Simulation summary

Within HSE06, Ga5AlP4Sb2 (Pmm2) is found to have a lattice constant a of 4.018 Å, a lattice constant b of 12.07 Å, a lattice constant c of 5.689 Å, a density of 4.471 g/cm³, a mean distance to the nearest neighbour of 2.423 Å and a shortest distance from Ga to its first shell of neighbours of 2.366 Å.
GaMoO4F (P4/nmm) was studied in HSE06, where its lattice constant a equals 6.767 Å, its lattice constant c equals 4.020 Å, its density equals 4.486 g/cm³, its mean distance to the nearest neighbour equals 1.802 Å, its shortest distance from Mo to its first shell of neighbours equals 1.748 Å and its longest distance from Mo to its first shell of neighbours equals 1.748 Å.
TiSn3S6Te2 (P3m1) (-1.5% [11-20] uniaxial strain) was studied in r2SCAN+D3(BJ), where its lattice constant a equals 3.690 Å, its lattice constant c equals 24.73 Å, its density equals 4.898 g/cm³, its mean distance to the nearest neighbour equals 2.587 Å, its shortest distance from Te to its first shell of neighbours equals 2.805 Å and its longest distance from Te to its first shell of neighbours equals 2.885 Å.
Sc5InN6 (Pmmm) was studied in HSE06, where its lattice constant a equals 3.197 Å, its lattice constant b equals 4.517 Å, its lattice constant c equals 9.563 Å, its density equals 5.093 g/cm³ and its mean distance to the nearest neighbour equals 2.238 Å.